When LaBaO2Br (Cmmm) is calculated with r2SCAN+D3, the volume is 24 Å³/atom.
We ran r2SCAN on RbAgF2 (rubidium silver fluoride) (Pa-3) and found that its formation energy is -1.9 eV/atom.
We ran r2SCAN+U on Ni2BO6Br (R3) and found that its density is 4.91 g/cm³ and its energy above competing phases is 120 meV/atom.
When MnW2Cl8 (manganese tungsten chloride) (P2/m) is calculated with r2SCAN+U+rVV10, the formation energy is -1.2 eV/atom.
When ZrTa2Os3Si3 (zirconium tantalum osmium silicide) (Ima2) is calculated with PBE, the volume is 15 Å³/atom.
When Ti5BSb3 (P63/mcm) is calculated with r2SCAN, the magnetic moment is 0.0 μB/atom.
When Tl2UO4 (thallium uranium oxide) (Pbam) is calculated with r2SCAN, the bulk modulus is 43 GPa.
When MnVO4 (manganese vanadium oxide) (I41md) is calculated with PBE+U, the volume is 10 Å³/atom.
We ran PBE on the Rh-Zr-Ga compound Rh2ZrGa (Fm-3m) and found that its formation energy is -0.8 eV/atom.
When Ra2LaTaO6 (C2/m) is calculated with r2SCANh, the formation energy is -3.3 eV/atom.
We ran PBE on cubic SrCsCl3 and found that its formation energy is -2.3 eV/atom.
When LiClO4 (I-42m) is calculated with HSEsol, the magnetic moment is 0.0 μB/atom.